Simulation summary

At the transition-state theory on r2SCAN+rVV10 level, one He atom in GeS2 (amorphous) (bottleneck of one cell, ring = 9 Ge + 9 S, d(bottleneck center–nearest atom) = 2.38 Å in the unperturbed host, guest–host d_min = 2.76 Å for He···S) (remark: not checked against measurements; a learned potential made the glass; uncertain by an order of magnitude or more; a real film may be far more permeable) shows a base-10 logarithm of the gas permeability of that cell in mol/(m·s·Pa) at 25 °C in the dilute limit of -17.7, a base-10 logarithm of the gas permeability of that cell in mol/(m·s·Pa) at 200 °C in the dilute limit of -15.9 and a base-10 logarithm of the gas permeability of that cell in mol/(m·s·Pa) at 400 °C in the dilute limit of -15.0.
At the r2SCAN+rVV10 level, CO adsorbed at the bare (010) face of β-Ga2O3 (0.73 intact molecules per nm²) (remark: the surface is metastable, as it has a lower form; a bond of the surface opens) shows a deformation energy of the substrate of 3.55 eV, a ΔE_def of the adsorbate of 0.90 eV, an interaction energy of the strained adsorbate and surface in the distortion/interaction analysis of -5.95 eV, a nonlocal correlation contribution to the adsorption energy (dispersion) of -0.11 eV, an adsorption-induced change in zero-point energy of 0.12 eV and a maximum adsorbate vibrational wavenumber (harmonic approximation) of 1415 1/cm.
According to optB88-vdW//rev-vdW-DF2, the reaction Cu(acac)2* → Cu(CH3C(O)CHC(CH2)O)(acac)* + H* on Al-terminated θ-CuAl2(001) precovered with 1.6 acac per nm² (1.83 nm² cell, acac: acetylacetonate) (remark: the same calculation in rev-vdW-DF2 missed its lab check on clean surfaces' barriers; the surface itself rearranges; the layer rearranges into a higher form than its reference, and a lower one may exist; it may split as it lands) has an intrinsic activation energy of the surface step, from the adsorbed reactant of 1.05 eV.
At the optB88-vdW//rev-vdW-DF2 level, SiI4 adsorbed on Si-terminated hexagonal MoSi2(10-11) (remark: the same calculation in rev-vdW-DF2 missed its lab check) shows an adsorption energy ΔE_ads (exothermic negative) of -0.88 eV and a formation energy relative to HI(g), SiH4(g) and H2(g) of -3.61 eV.